Computed values

1. alpha-gallium nitride, Ag$_\text{Ga}$, charge 0, spin 1, about Cs symmetry, nucleus: Ga with 4 N at 1.93 to 1.95 Å, 1.93 Å from the atom with the most spin, mean of 2 alike: PBEsol on HSE06 geometries ⁶⁹Ga quadrupole coupling constant 5.83 MHz, atomic spin population (Voronoi partitioning) 0.001 electrons